Computed values

According to HISS, a defect pair of a substitutional Ga atom and an interstitial Ni atom (Ga_Si–Ni_i) in silicon (total spin moment of 1 μB in the 0 charge state and 0 μB in the -1 charge state) (remark: such values missed their lab check) has an emission width at 0 K (electron capture at charge 0) of 0.12 eV and an emission width at 0 K (hole capture at charge -1) of 0.12 eV.
According to RPBE + harmonic transition-state theory on rescaled r2SCAN geometries and vibrations, F migration by the interstitial mechanism in MoC [P-6m2] (on the way F takes a site of C and pushes that atom out, in the fastest direction, along [001], under 1 bar each of HF and H2, as if the solution stayed dilute and no compound formed) (remark: not checked against measurements) has a log10 of the permeability in atoms/(m s) (100 °C) of -87.0, a log10 of the permeability in atoms/(m s) (400 °C) of -40.2 and a log10 of the permeability in atoms/(m s) (800 °C) of -18.5.
At the HISS level, a Si vacancy with added H near the interface of nitrided SiO2 on 4H-SiC(11-20) (2.2 Å on the 4H-SiC side of interface 1) (remark: one site in one model; a metastable level in HSE06; the passivant doesn't stay bonded at the defect; the defect moves or rebonds away from this site; includes a wider rearrangement of the stack; its depth differs with its charge; a broken-symmetry spin state; the same calculation in HSE06 missed its lab check) shows a transition level above valence band of 4H-SiC (+1/0) of 0.57 eV.
According to HSE06, a defect pair of an As antisite on the B site and a B-site vacancy (AsB–VB) in c-boron arsenide (lowest formation energy configuration for each q) (remark: not checked against measurements) has a transition level above the valence band top at a hydrostatic volume change of -1.5% (0/-1) of 0.748 eV, a transition level above the valence band top at a hydrostatic volume change of +1.5% (0/-1) of 0.759 eV, a transition level above the valence band top at -2% biaxial strain in the (001) plane in the most favourable orientation (0/-1) of 0.748 eV, a transition level above the valence band top at +2% biaxial strain in the (001) plane in the most favourable orientation (0/-1) of 0.637 eV, a transition level above the valence band top at -1% strain under uniaxial stress along [110] in the most favourable orientation (0/-1) of 0.730 eV and a transition level above the valence band top at +1% strain under uniaxial stress along [110] in the most favourable orientation (0/-1) of 0.719 eV.